Calculated properties

DLPNO-CCSD(T)/CBS//B3LYP-D4 plus ωB97M-V/SMD solvation run on splitting of the silicon–nitrogen bond of SiF2-NH in the SiF2NH(SiH2NH) ring, a molecular model of silicon nitride, through H3O⁺-mediated acid hydrolysis in water, direct reaction in 1 M etchant without forming an adduct, 3 extra explicit solvent waters (remark: this method missed its lab check; the change with temperature is unreliable; rough, as its top isn't a saddle; ωB97M-V's Si-N barriers are far below those from measured etch rates) finished: log10 of the reaction rate per bond in 1/s from the Eyring equation at 80 °C with 1 M etchant = 5.6, log10 of the reaction rate per bond in 1/s from the Eyring equation at 160 °C with 1 M etchant = 5.3
hybrid DFT (HSE06) run on diamond cubic Si [Fd-3m], Zn on Si's site next to interstitial Ni, charge -1, spin 1/2, about Cs symmetry, nucleus: Si with 4 Si at 2.36 Å, 5.88 Å from the atom with the most spin, mean of 2 alike (remark: the isotropic part lacks core polarization) finished: eigenvalue of A(²⁹Si) closest to zero = -14.7 MHz, middle principal silicon-29 HFC value by magnitude = -15.3 MHz, largest-magnitude principal value of the ²⁹Si hyperfine tensor = -21.4 MHz
rev-vdW-DF2 run on solid Fe(C5F5)(C5H5) (C5F5 has SMILES Fc1c(F)c(F)[c-](F)c1F), crystalline molecular solid, P21/m symmetry, primitive-cell Z = 2 (remark: this method missed its lab check on differences between like compounds) finished: ZPE(gas) − ZPE(crystal) = -2.4 kJ mol⁻¹
HSE06 on r2SCAN geometries run on SiC [F-43m], Ta on Si's site at the Si core of the Lomer edge dislocation, Burgers vector 1/2⟨110⟩, line along ⟨110⟩, glide plane (001), core structure: 5/7 ring, one defect per 12.3 Å of line (remark: not checked against measurements; the crystal between the cell's cores is strongly sheared) finished: stable q (core site, EF − EV = Eg/2) = 1 e, equilibrium charge state q in the bulk for EF = E_VBM + Eg/2 = 1 e
ωB97X-D3(BJ) run on the transition state of the gas-phase ligand exchange AlH(CH3)2 + SiH(CH3)3 → AlH2(CH3) + Si(CH3)4, singlet path finished: magnitude of ν_imag = 270 cm⁻¹, length of the additional Al-Si bond between the two reactants = 2.68 angstrom, Mayer bond order for the additional inter-reactant Al-Si bond = 0.28, net Hirshfeld charge on the first reactant moiety = -0.08 e
DFT (r2SCAN) run on ZnO (zinc oxide), As dopant on a Zn site, total magnetization (μB): 0 for q = +3, 1 for q = +2 (remark: one charge is never the lowest (negative U); from an extrapolated curve; such barriers missed their lab check, and real ones can be far lower) finished: electron capture barrier Eb (classical, CCD, initial charge state q = +3) = 0.11 eV, non-radiative electron-capture barrier by Marcus theory, starting from charge state +3 = 0.15 eV, hole capture barrier from Marcus theory (initial charge state +2) = 0.00 eV
HSE06 on r2SCAN geometries run on MgZnO2 (Pmc2₁) with 6.25% Zr substitution for Mg (1.3×10²¹ cm⁻³), periodically doped ordered alloy, neutral impurities, r2SCAN cell parameters from before doping, excluding SOC (remark: not checked against measurements) finished: rms electron–impurity matrix element times supercell volume at momentum transfer 0.74 Å⁻¹, 1.26 eV from the band edge = 70 eV Å³
LAK on r2SCAN geometries run on amorphous InGaZnO_x (In/Ga/Zn molar ratio 1/2/1), Zn atom (bonded to 3 O; to 4 O without the defect; 2.60 Å from the defect) at interstitial H (charge -1; as H on metal; nearest metals Ga at 1.6 Å, Zn at 2.2 Å, Zn at 2.6 Å, Ga at 3.1 Å and Ga at 3.2 Å) (remark: such values missed their lab check; a learned potential made the glass; usually not the lowest form at this charge; includes a lasting rearrangement of the glass) finished: zinc-67 quadrupolar coupling C_Q = 46.4 MHz
HSE06 on r2SCAN geometries run on a-InGaO (In:Ga = 1:2), O atom (bonded to 1 In and 3 Ga; 3.88 Å from the defect) at interstitial H (charge -1; as H on metal; nearest metals In at 1.8 Å, Ga at 1.9 Å, Ga at 2.6 Å, In at 2.7 Å and Ga at 3.2 Å) (remark: such values missed their lab check; a learned potential made the glass; usually not the lowest form at this charge) finished: C_Q (e²qQ/h) of ¹⁷O = 2.35 MHz
hybrid DFT (HSE06) run on Si2CN4 (silicon carbodiimide nitride) [Aea2, orthorhombic], Be dopant on a Si site finished: zero-phonon line for electron capture in charge state -1 = 4.07 eV, Franck-Condon shift dFC for capture of an electron by a center of charge -1 = 0.65 eV, mean energy of the phonons coupled to electron capture by a center of charge -1 = 117 meV, lower-bound estimate of the Huang–Rhys parameter S for electron trapping in charge state -1 = 5.5, classical ΔEb for nonradiative electron capture at charge -1 = 4.54 eV, PL peak position for radiative electron capture by the -1 charge state = 3.43 eV
DFT (r2SCAN) run on Mo (molybdenum) [Im-3m, cubic], Cl-H pair (Cl on Mo's site and interstitial H), 108-site cell, 2.89 Å separation, no common host neighbours, H with 4 Mo neighbours finished: shortest H-Mo interatomic distance = 1.80 angstrom
LAK with a full core hole on r2SCAN geometries run on amorphous InGaZnO_x (In/Ga/Zn molar ratio 2/3/1), O atom (neighbours Ga at 1.80 Å (which has 4 O), Ga at 1.85 Å (4 O), In at 2.28 Å (5 O); 3.38 Å from the defect) at an O vacancy (charge +2; the missing O was bonded to 1 In and 2 Ga; nearest metals Ga at 2.4 Å, In at 2.5 Å, Ga at 3.4 Å, In at 3.4 Å and Ga at 3.4 Å) (remark: such values missed their lab check; a learned potential made the glass; includes a lasting rearrangement of the glass) finished: O K-edge XANES onset shift (same atom, with defect minus without) = 0.29 eV, shift in the center of gravity of the O K-edge absorption relative to the same atom without the defect = 0.23 eV
DFT (r2SCAN) run on a-GaZnO (Ga:Zn = 2:1), Ga atom (bonded to 5 O; 2.40 Å from the defect) at interstitial H (charge -1; as a hydroxyl; nearest metals Ga at 2.4 Å, Zn at 2.4 Å, Zn at 2.5 Å, Ga at 3.0 Å and Ga at 3.4 Å) (remark: such values missed their lab check; a learned potential made the glass; metals trap two of the electrons; includes a lasting rearrangement of the glass) finished: C_Q (e²qQ/h) of ⁷¹Ga = 31.4 MHz, quadrupolar asymmetry parameter ηQ = 0.52
RPBE//r2SCAN+rVV10 run on Pt(111) with O occupying fcc threefold hollows at quarter-monolayer coverage (2×2), etch step *Pt + *OH + HCl(g) → *Pt-Cl + H2O(g) (HCl turning OH into H2O; once the site has reacted with 1 HCl), A = 1.07 nm² per surface cell (remark: not checked against measurements; its electronic state is in doubt) finished: energy of adsorption before the reaction step (negative if bound) = 0.17 eV, ΔEr from isolated reactants to desorbed products = -1.03 eV, overall reaction energy at the most favorable site found, separated reactants to separated products = -0.97 eV, energy of reaction from the isolated reactants to the adsorbed products, without desorption = -1.16 eV, energy change on desorption of the gaseous product = 0.13 eV
DFT (r2SCAN) run on CoAl [Pm-3m], in tension along [221], other stresses relaxed (remark: run without spin, though a magnetic state lies lower at the highest stress) finished: separation of the cobalt–aluminum neighbours most extended by the load at 0% applied tensile strain = 2.442 angstrom, separation of the cobalt–aluminum neighbours most extended by the load at 1% applied tensile strain = 2.464 angstrom, separation of the cobalt–aluminum neighbours most extended by the load at 2.5% applied tensile strain = 2.497 angstrom, separation of the cobalt–aluminum neighbours most extended by the load at 5% applied tensile strain = 2.553 angstrom, separation of the cobalt–aluminum neighbours most extended by the load at 7.5% applied tensile strain = 2.611 angstrom, separation of the cobalt–aluminum neighbours most extended by the load at 10% applied tensile strain = 2.669 angstrom
DFT (PBEsol) run on beta-Ga2O3 [C2/m], V on Ga's site, octahedral Ga site, charge +2 finished: vanadium–oxygen separation for the 5th to 6th closest neighbouring oxygen atoms = 2.10 angstrom, bond-stretching force constant k between V and its 5th through 6th closest O atoms = -0.6 eV/Å²
hybrid DFT (HSE06) run on BN [F-43m], C on N's site next to C on N's site, in its lowest form at each charge (remark: not checked against measurements) finished: lowest eigenvalue of the elastic dipole tensor in charge state 0 (positive for lattice expansion) = -9.8 eV, second-largest principal component of the elastic dipole tensor for charge state 0 (positive if the defect expands the lattice) = 15.0 eV, largest eigenvalue of the defect force-dipole tensor at charge 0 (positive when the defect expands the lattice) = 21.0 eV
r2SCAN+rVV10 run on otherwise adsorbate-free InP(001) in the 2×4 mixed-dimer structure, reaction C(CH3)3* → H* + CH2C(CH3)2(g) (β-hydride elimination; the group's β H atom goes to a surface P atom that is bonded to its site) at the two atoms of one dimer (In-C(CH3)3 and bare P), lateral cell area of 2.77 nm² finished: net Bader charge of the reacting In atom at the saddle point = 0.56 e, net Bader charge of the reacting P atom at the saddle point = -0.61 e, net Bader charge of the reacting H atom at the saddle point = -0.06 e
rev-vdW-DF2 run on CH3(ads) → CH2(ads) + H(ads) on Al-terminated D023-ZrAl3(110) finished: C-H bond length in the transition state (breaking bond) = 1.62 angstrom, imaginary frequency of the transition state (magnitude, rigid slab) = 1305 cm⁻¹, q_ads(TS), net Bader charge = -1.45 e, ZPE correction to the forward barrier = -0.15 eV
ωB97M-V//ωB97X-D3(BJ) run on InHF2 + BH3 → InH2F + BH2F (gas-phase ligand exchange) (remark: not checked against measurements) finished: enthalpy change from reactants to products at 298 K = -96.1 kJ mol⁻¹, Gibbs free energy change for the reaction at 100 °C and 1 bar = -99.1 kJ mol⁻¹, Gibbs free energy change for the reaction at 200 °C and 1 bar = -99.8 kJ mol⁻¹, Gibbs free energy change for the reaction at 300 °C and 1 bar = -100.3 kJ mol⁻¹, Gibbs free energy change for the reaction at 400 °C and 1 bar = -100.9 kJ mol⁻¹
r2SCAN+rVV10 run on Sr5Ti4O13:Sn (Ruddlesden-Popper structure, 2 Sn in place of Ti per 2 f.u.), lowest arrangement found, stress-free, space group Aea2, the ideal Ruddlesden-Popper cell's axes a ≤ b (remark: not checked against measurements; its symmetry isn't settled) finished: a-axis length = 3.916 angstrom, b = 3.916 angstrom, cell length c = 36.306 angstrom, unit-cell volume per formula unit (V/Z) = 278.42 Å³, avg. ∠M–X–M (X = anion linking MX₆ octahedra) = 173.3 degrees
PBEsol on r2SCAN+rVV10 geometries run on wurtzite-type Al0.67Sc0.33N(0001) capacitor with Ti-terminated TiN(111) electrodes at zero bias, 8 cation planes thick, ordered alloy with zigzag chains of the rarer cation, rock-salt TiN strained to fit the film, abrupt single-domain model, with W in place of the metal of the electrode's first plane at its top interface, at the top electrode (remark: the same calculation in r2SCAN+rVV10 missed its lab check; the electrode is strained by up to 5.6%; an electrode reconstructed; includes any change in the interface's bonding) finished: Φn(P away from electrode) − Φn(P toward electrode) = -0.64 eV
PBEsol on HSE06 geometries run on bixbyite In2O3 [Ia-3], vanadium (V, which isn't a vacancy) on In's site, charge +1, spin 1/2, on the In site with 6 O at a mean 2.19 Å, about C2 symmetry, nucleus: In with 6 O at 2.15 to 2.35 Å, 3.37 Å from the atom with the most spin, mean of 2 alike finished: e²Qq/h of ¹¹⁵In = 206 MHz, spin-up minus spin-down electron count in the atom's Voronoi cell = 0.003 electrons
DFT (r2SCAN) run on Ag on an Al site at the Σ5 (310)[001] symmetric tilt grain boundary of θ-phase CuAl2, Al substitutional site, 2.3 Å off the boundary plane, 1 solute/0.91 nm² (remark: not checked against measurements) finished: segregation energy from substitutional solution in the CuAl2 bulk (negative when the solute is bound) = -0.08 eV